How well do first-principles methods describe Hf2Cd (I4/mmm)?

Lattice constant a. Calculations give 3.037 Å with DFT (PBEsol) and 3.096 Å with DFT (PBE). Experiment gives 3.27 Å (MoSi2 type).

Lattice constant c. Calculations give 13.75 Å with DFT (PBE) and 13.52 Å with DFT (PBEsol). Measurements give 11.88 Å (MoSi2 type).